DFT results

We ran r2SCAN+U on CrCu2Tl3F9 (C2/m, #12) and found that its 3d orbital population per Cr atom (occupied states) is 3.9, its band center ε_3d − E_F of occupied Cr states is -3.99 eV, its 2p orbital population per F atom (occupied states) is 5.6 and its band center ε_2p − E_F of occupied F states is -5.42 eV. We ran r2SCAN meta-GGA on PdIrLa (Imma, #74) and found that its interband ε_2 at 3 eV is 17 and its interband ε_2 at 5 eV is 8.9. We ran r2SCAN+rVV10 on C7H7AsO4 (P21/c, #14) and found that its 2p orbital population per C atom (occupied states) is 2.7, its C 2p-band center vs. VBM (occupied states) is -4.34 eV, its 1s orbital population per H atom (occupied states) is 0.6, its H 1s-band center vs. VBM (occupied states) is -5.80 eV, its 4s orbital population per As atom (occupied states) is 1.5 and its As 4s-band center vs. VBM (occupied states) is -7.93 eV. We ran r2SCAN meta-GGA on Zn2CuSr (R3m, #160) and found that its interband ε_2 at 0.5 eV is 61, its interband ε_2 at 0.75 eV is 28, its interband ε_2 at 1 eV is 17, its interband ε_2 at 1.25 eV is 12, its interband ε_2 at 1.5 eV is 8.8 and its interband ε_2 at 2 eV is 8.2. We ran r2SCAN meta-GGA on Os3K2O5Cl7 (C2/c, #15) and found that its distance between the nearest osmium and oxygen atoms is 1.84 Å, its distance between the nearest osmium and chlorine atoms is 2.37 Å and its distance between the nearest potassium and chlorine atoms is 3.06 Å. When Al2PbI2Br6 (C2/m, #12) is calculated with r2SCAN+rVV10, the electron effective mass m* is 1.00 m₀. We ran r2SCAN+rVV10 on Mo2WSe6 (P-6m2, #187) and found that its density is 7.36 g/cm³. We ran HSE06 hybrid DFT on Mn5Li2O10 (P-1, #2) and found that its theoretical min. direct gap is 2.06 eV. When AgInGeO4 (I-4) is calculated with r2SCAN meta-GGA, the C11 is 97.3 GPa, the C12 is 65.5 GPa, the C13 is 58.1 GPa, the C33 is 56.9 GPa, the C44 is 15.0 GPa and the C66 is 16.9 GPa. When Ga4MnCa (Pmma, #51) is calculated with r2SCAN meta-GGA, the 3d orbital population per Mn atom (occupied states) is 5.8, the band center ε_3d − E_F of occupied Mn states is -2.48 eV, the 4s orbital population per Ga atom (occupied states) is 1.2, the band center ε_4s − E_F of occupied Ga states is -6.17 eV, the 4p orbital population per Ga atom (occupied states) is 2.3 and the band center ε_4p − E_F of occupied Ga states is -3.28 eV. When Pb2UO2(TeO3)3 (P21/c) is calculated with r2SCAN meta-GGA, the m_h* along b is 4.6 m₀, the m* of holes at 14° from the c-axis is 12 m₀ and the hole effective mass at 14° from the normal to the bc plane is 14 m₀. When Hf2PaSe6 (C2/m, #12) is calculated with r2SCAN+rVV10, the ρλ product along the least favorable axis is 131 ×10⁻¹⁶ Ω m² and the spin polarisation of the current is 41 %. When BiPm6O12 (R-3, #148) is calculated with r2SCAN meta-GGA, the average volume per atom is 15.3 Å3/atom. We ran r2SCAN meta-GGA on Ac2H2TeSe (P-3m1, #164) and found that its theoretical electronic band gap is 2.61 eV. When RbAg4Cu3F12 (Im-3) is calculated with r2SCAN+U, the distance between the nearest copper and fluorine atoms is 1.89 Å, the distance between the nearest silver and fluorine atoms is 2.35 Å and the distance between the nearest rubidium and fluorine atoms is 3.11 Å. We ran r2SCAN meta-GGA on NbCeO4Cl (C2/m, #12) and found that its r2SCAN band gap before spin-orbit correction is 1.60 eV.